Calculated properties

formula	space group	functional	result
Eu3InP3	Pnma	r2SCAN+rVV10	electrons per atom (filled shells, Eu 5d) 1.5; electrons per atom (filled shells, Eu 4f) 6.9; band centre from the Fermi level (filled shells, Eu 4f) -0.36 eV; electrons per atom (filled shells, In 5s) 0.9; band centre from the Fermi level (filled shells, In 5s) -7.52 eV; electrons per atom (filled shells, In 5p) 1.7
yttrium palladium indium germanide Y3PdIn3Ge2	P-62m	r²SCAN	electrons per atom (filled shells, In 5p) 2.2; band centre from the Fermi level (filled shells, In 5p) -3.52 eV; electrons per atom (filled shells, Ge 4s) 1.3; band centre from the Fermi level (filled shells, Ge 4s) -9.06 eV; electrons per atom (filled shells, Ge 4p) 3.0; band centre from the Fermi level (filled shells, Ge 4p) -3.10 eV
CaPt2Zn3	Cmcm	r²SCAN	electrons per atom (filled shells, Pt 5d) 9.4; band centre from the Fermi level (filled shells, Pt 5d) -3.56 eV; electrons per atom (filled shells, Zn 3d) 10; band centre from the Fermi level (filled shells, Zn 3d) -7.51 eV
copper zinc germanide Cu6Zn5Ge	P2/m	r²SCAN	electrons per atom (filled shells, Cu 3d) 9.8; band centre from the Fermi level (filled shells, Cu 3d) -3.57 eV; electrons per atom (filled shells, Zn 3d) 10; band centre from the Fermi level (filled shells, Zn 3d) -7.90 eV; electrons per atom (filled shells, Ge 4s) 1.7; band centre from the Fermi level (filled shells, Ge 4s) -9.29 eV
thallium copper rhodium fluoride Tl2Cu3RhF12	C2/m	r2SCAN+U	electrons per atom (filled shells, Rh 4d) 6.6; band centre from the valence band top (filled shells, Rh 4d) -3.28 eV; electrons per atom (filled shells, F 2p) 5.6; band centre from the valence band top (filled shells, F 2p) -3.73 eV
SrPa4O10	I4/mmm	r²SCAN	electrons per atom (filled shells, Pa 6d) 1.5; band centre from the Fermi level (filled shells, Pa 6d) -6.67 eV; electrons per atom (filled shells, Pa 5f) 1.6; band centre from the Fermi level (filled shells, Pa 5f) -3.96 eV; electrons per atom (filled shells, O 2p) 4.7; band centre from the Fermi level (filled shells, O 2p) -5.56 eV
intermetallic Pd3Cu2Au2	C2/m	r²SCAN	electrons per atom (filled shells, Pd 4d) 9.4; band centre from the Fermi level (filled shells, Pd 4d) -2.28 eV; electrons per atom (filled shells, Cu 3d) 9.8; band centre from the Fermi level (filled shells, Cu 3d) -2.14 eV; electrons per atom (filled shells, Au 5d) 9.7; band centre from the Fermi level (filled shells, Au 5d) -4.36 eV
HfPSbZr	P63mc	r²SCAN	electrons per atom (filled shells, Sb 5p) 3.6; band centre from the Fermi level (filled shells, Sb 5p) -3.01 eV; electrons per atom (filled shells, P 3p) 3.7; band centre from the Fermi level (filled shells, P 3p) -4.30 eV
Ge2Ni11Te4	P4mm	r2SCAN+rVV10	electrons per atom (filled shells, Ni 3d) 8.9; band centre from the Fermi level (filled shells, Ni 3d) -2.13 eV; electrons per atom (filled shells, Ge 4s) 1.5; band centre from the Fermi level (filled shells, Ge 4s) -10.20 eV; electrons per atom (filled shells, Ge 4p) 3.2; band centre from the Fermi level (filled shells, Ge 4p) -5.00 eV
trivanadium heptoxide (V3O7)	I4/mmm	r2SCAN+U	electrons per atom (filled shells, V 3d) 2.9; band centre from the Fermi level (filled shells, V 3d) -4.99 eV; electrons per atom (filled shells, O 2p) 4.7; band centre from the Fermi level (filled shells, O 2p) -4.40 eV
intermetallic FeCoIr4	Cmc21	r²SCAN	electrons per atom (filled shells, Fe 3d) 6.5; band centre from the Fermi level (filled shells, Fe 3d) -3.46 eV; electrons per atom (filled shells, Co 3d) 7.7; band centre from the Fermi level (filled shells, Co 3d) -2.56 eV; electrons per atom (filled shells, Ir 5d) 7.9; band centre from the Fermi level (filled shells, Ir 5d) -3.77 eV
intermetallic Mg16PdAl12	R3m	r²SCAN	electrons per atom (filled shells, Pd 4d) 9.5; band centre from the Fermi level (filled shells, Pd 4d) -3.59 eV; electrons per atom (filled shells, Al 3p) 3.0; band centre from the Fermi level (filled shells, Al 3p) -3.27 eV
barium lanthanum copper telluride BaLaCuTe3	Pnma	r2SCAN+rVV10	electrons per atom (filled shells, Ba 5p) 6.0; band centre from the valence band top (filled shells, Ba 5p) -13.39 eV; electrons per atom (filled shells, La 5d) 2.0; electrons per atom (filled shells, La 4f) 0.2; band centre from the valence band top (filled shells, La 4f) -1.21 eV; electrons per atom (filled shells, Cu 3d) 9.8
cesium actinium titanium oxide CsAcTiO4	P21/m	r²SCAN	electrons per atom (filled shells, Ti 3d) 2.1; band centre from the valence band top (filled shells, Ti 3d) -1.80 eV; electrons per atom (filled shells, O 2p) 4.9; band centre from the valence band top (filled shells, O 2p) -1.21 eV
intermetallic Sc8Ni2Pt	C2/m	r²SCAN	electrons per atom (filled shells, Sc 3d) 1.9; band centre from the Fermi level (filled shells, Sc 3d) -1.38 eV; electrons per atom (filled shells, Ni 3d) 8.8; band centre from the Fermi level (filled shells, Ni 3d) -2.09 eV; electrons per atom (filled shells, Pt 5d) 8.9; band centre from the Fermi level (filled shells, Pt 5d) -4.01 eV
Bi6O20P4Pb	P-1	r²SCAN	electrons per atom (filled shells, Bi 6p) 1.3; band centre from the valence band top (filled shells, Bi 6p) -3.70 eV; electrons per atom (filled shells, P 3p) 1.0; band centre from the valence band top (filled shells, P 3p) -5.06 eV; electrons per atom (filled shells, O 2p) 5.0; band centre from the valence band top (filled shells, O 2p) -2.72 eV
silver tin antimonide Ag6SnSb	Pmm2	r²SCAN	electrons per atom (filled shells, Ag 4d) 9.9; band centre from the Fermi level (filled shells, Ag 4d) -5.08 eV; electrons per atom (filled shells, Sn 5s) 1.7; band centre from the Fermi level (filled shells, Sn 5s) -7.57 eV; electrons per atom (filled shells, Sn 5p) 3.3; band centre from the Fermi level (filled shells, Sn 5p) -3.26 eV
P3S2SbSc6	C2/m	r²SCAN	electrons per atom (filled shells, Sc 3d) 1.8; band centre from the Fermi level (filled shells, Sc 3d) -3.25 eV; electrons per atom (filled shells, Sb 5s) 1.5; band centre from the Fermi level (filled shells, Sb 5s) -9.85 eV; electrons per atom (filled shells, Sb 5p) 3.9; band centre from the Fermi level (filled shells, Sb 5p) -2.84 eV
intermetallic MgCu2Au6	C2/m	r²SCAN	electrons per atom (filled shells, Cu 3d) 9.8; band centre from the Fermi level (filled shells, Cu 3d) -2.45 eV; electrons per atom (filled shells, Au 5d) 9.8; band centre from the Fermi level (filled shells, Au 5d) -4.70 eV
Cl2CuH4O4Pb2	P4mm	r2SCAN+U+rVV10	electrons per atom (filled shells, Pb 6s) 1.9; band centre from the valence band top (filled shells, Pb 6s) -5.32 eV; electrons per atom (filled shells, Pb 6p) 1.0; band centre from the valence band top (filled shells, Pb 6p) -2.80 eV; electrons per atom (filled shells, Cu 3d) 9.2; band centre from the valence band top (filled shells, Cu 3d) -3.19 eV
Ba2PdBi3	Pmm2	r2SCAN+rVV10	electrons per atom (filled shells, Bi 6p) 3.9; band centre from the Fermi level (filled shells, Bi 6p) -2.15 eV
CuScOTe	P4/nmm	r²SCAN	electrons per atom (filled shells, Cu 3d) 9.8; band centre from the valence band top (filled shells, Cu 3d) -2.92 eV; electrons per atom (filled shells, Sc 3d) 1.3; band centre from the valence band top (filled shells, Sc 3d) -5.00 eV; electrons per atom (filled shells, O 2p) 4.9; band centre from the valence band top (filled shells, O 2p) -5.48 eV
actinium zinc rhodium oxide Ac2ZnRhO6	P21/c	r²SCAN	electrons per atom (filled shells, Ac 5f) 0.4; band centre from the valence band top (filled shells, Ac 5f) -3.23 eV; electrons per atom (filled shells, O 2p) 4.8; band centre from the valence band top (filled shells, O 2p) -3.10 eV
As3SbTe4Y8	R-3m	r2SCAN+rVV10	electrons per atom (filled shells, Y 4d) 2.1; electrons per atom (filled shells, Sb 5s) 1.5; band centre from the Fermi level (filled shells, Sb 5s) -10.06 eV; electrons per atom (filled shells, Sb 5p) 3.9; band centre from the Fermi level (filled shells, Sb 5p) -3.07 eV; electrons per atom (filled shells, As 4s) 1.5
barium yttrium rhodium oxide Ba3YRhO6	R-3c	r²SCAN	electrons per atom (filled shells, Ba 5p) 5.8; band centre from the valence band top (filled shells, Ba 5p) -11.71 eV; electrons per atom (filled shells, Y 4d) 1.3; band centre from the valence band top (filled shells, Y 4d) -3.14 eV; electrons per atom (filled shells, Rh 4d) 7.4; band centre from the valence band top (filled shells, Rh 4d) -2.17 eV
strontium gallium germanide SrGaGe3	P21/m	r²SCAN	electrons per atom (filled shells, Ge 4p) 3.0; band centre from the Fermi level (filled shells, Ge 4p) -3.23 eV
lanthanum nickel silver germanide La2Ni3AgGe4	P-4m2	r²SCAN	electrons per atom (filled shells, Ag 4d) 9.7; band centre from the Fermi level (filled shells, Ag 4d) -5.49 eV; electrons per atom (filled shells, Ge 4s) 1.4; band centre from the Fermi level (filled shells, Ge 4s) -8.76 eV; electrons per atom (filled shells, Ge 4p) 3.0; band centre from the Fermi level (filled shells, Ge 4p) -3.02 eV
bismuth vanadium oxide Bi24V2O41	P222	r²SCAN	electrons per atom (filled shells, O 2p) 5.0; band centre from the valence band top (filled shells, O 2p) -3.06 eV
potassium lithium cerium selenide K2Li2CeSe4	C2/m	r2SCAN+rVV10	electrons per atom (filled shells, K 3p) 6.0; band centre from the valence band top (filled shells, K 3p) -13.08 eV; electrons per atom (filled shells, Ce 5d) 2.2; electrons per atom (filled shells, Ce 4f) 1.0; band centre from the valence band top (filled shells, Ce 4f) -0.54 eV; electrons per atom (filled shells, Se 4p) 4.9
intermetallic BaSrAg2	Fm-3m	r²SCAN	electrons per atom (filled shells, Ba 5p) 6.0; band centre from the Fermi level (filled shells, Ba 5p) -14.11 eV; electrons per atom (filled shells, Ag 4d) 9.9; band centre from the Fermi level (filled shells, Ag 4d) -4.86 eV
AlO3Sb	P212121	r2SCAN+rVV10	electrons per atom (filled shells, O 2p) 5.1; band centre from the valence band top (filled shells, O 2p) -2.56 eV
SrCuScS3	Cmcm	r²SCAN	electrons per atom (filled shells, Cu 3d) 9.7; band centre from the valence band top (filled shells, Cu 3d) -2.19 eV; electrons per atom (filled shells, Sc 3d) 1.7; electrons per atom (filled shells, S 3p) 5.0; band centre from the valence band top (filled shells, S 3p) -3.22 eV